| compound | symmetry | case | functional | remark | result |
|---|---|---|---|---|---|
| Ru(0001) (clean surface) | - | reaction [C2H3O2]* + TiCl4 → Cl* + [C2H3O2]TiCl3* at a full inhibitor layer of acetic acid (bound by AcOH → C2H3O2* + ½ H2; 7.6 per nm²), surface cell area 1.57 nm² | r2SCAN+rVV10 | not checked against measurements; a chelated product may be lower; a product has no bond to the surface, and might desorb | energy change of reaction from isolated reactants to adsorbed products -0.99 eV |
| amorphous Ga-Zn mixed oxide with a molar Ga-to-Zn ratio of 5:1 | - | O atom (bonded to 3 Ga; 3.58 Å from the defect) at interstitial H (charge +1; as a hydroxyl; nearest metals Ga at 2.3 Å, Ga at 2.4 Å, Ga at 2.5 Å, Ga at 2.5 Å and Ga at 3.1 Å) | HSE06 on r2SCAN geometries | such values missed their lab check; a learned potential made the glass | oxygen-17 quadrupolar coupling C_Q 5.32 MHz |
| HfN | Fm-3m | in tension along [100], other stresses relaxed | DFT (r2SCAN) | - | stiffness of the softest long-wavelength acoustic mode at a tensile strain of 5% 101.6 GPa; stiffness of the softest long-wavelength acoustic mode at a tensile strain of 7.5% 74.0 GPa |
| reaction RuCl2(CO)3(g) + 3 [Al(CH3)2Cl]2(g) → RuAl2(s) + 4 Al(CH3)Cl2(g) + 3 CO(g) + 8 CH3(g) | - | - | CCSD(T) with measured sublimation enthalpies and rev-vdW-DF2's formation energy of the solid | - | ΔHr at 298 K 14.61 eV |